With PET-MAD-S 1.6 (machine-learned potential), we obtain for rock salt titanium carbide [Fm-3m] (-1.5% uniaxial strain along [001]) an E_strain of 3.422 meV/atom and a tension-positive uniaxial stress of -7.247 GPa. Calculations on trigonal Ga8TeSe7 [P3m1] (-1.5% uniaxial strain along [11-20]) with PET-MAD-S 1.6+D3(BJ) (machine-learned potential) yield an E_strain of 1.562 meV/atom and a tension-positive uniaxial stress of -1.366 GPa. Calculations on rhombohedral Pb5S2Se2Te [R3m] (+1% uniaxial strain along [0001]) with r2SCAN+rVV10 yield an E_strain of 0.427 meV/atom and a tension-positive uniaxial stress of 0.483 GPa. Calculations on trigonal ScGaN2 [P3m1] (-4.5% uniaxial strain along [1-100]) with DFT (LDA) yield an E_strain of 14.58 meV/atom and a tension-positive uniaxial stress of -8.041 GPa. Calculations on orthorhombic InAl2N3 [Imm2] (+1% biaxial strain in the (010) plane) with DFT-PBEsol yield an E_strain of 2.523 meV/atom and an avg. in-plane stress (+ = tension) of 3.592 GPa. With CHGNet 0.3.0 (machine-learned potential), we obtain for orthorhombic Sc2GaN3 [Immm] (-1.2% biaxial strain in the (001) plane) an E_strain of 2.626 meV/atom and an avg. in-plane stress (+ = tension) of -3.277 GPa. With PBEsol+D3, we obtain for tetragonal copper aluminum ditelluride (CuAlTe2) [I-42d] (-2.4% biaxial strain in the (001) plane, other dimensions held) an E_strain of 13.09 meV/atom and an avg. in-plane stress (+ = tension) of -3.611 GPa. With DFT-PBEsol, we obtain for RbNa2H3 [Immm] (+1.5% uniaxial strain along [001]) an E_strain of 0.387 meV/atom and a tension-positive uniaxial stress of 0.454 GPa. With AM05, we obtain for trigonal SrZnCdF6 [P312] (-1% biaxial strain in the (0001) plane) an E_strain of 0.884 meV/atom and an avg. in-plane stress (+ = tension) of -0.836 GPa. Calculations on rhombohedral In3Al2Sb2As3 [R3m] (-2% uniaxial strain along [1-100]) with DFT (r2SCAN) yield an E_strain of 2.721 meV/atom and a tension-positive uniaxial stress of -1.510 GPa. Calculations on monoclinic AlB3N4 [Pm] (-0.5% uniaxial strain along [001]) with rev-vdW-DF2 yield an E_strain of 0.188 meV/atom and a tension-positive uniaxial stress of -1.523 GPa. With DFT-PBEsol, we obtain for triclinic Bi2In2S5O [P1] (-1.5% biaxial strain in the (010) plane) an E_strain of 2.906 meV/atom and an avg. in-plane stress (+ = tension) of -1.362 GPa.